Calculations on Cl substituting for O (next to 3 V) in CaV2O5 (space group P21/m) (1 in 20) with MS-B86bl yield a net μ_spin per cell of 0.995 μ_B and a largest local spin magnetic moment μ_spin of 1.698 μ_B.

Calculations on a neutral vacancy on the Cs sublattice in orthorhombic Cs₂AgAs (space group Cmcm) (32-atom host supercell) with WC (remark: doubtful: the moment doesn't fit the electron count, so bands are partly filled on this k-mesh) yield a net μ_spin per cell of 0.690 μ_B and a largest local spin magnetic moment μ_spin of 0.110 μ_B.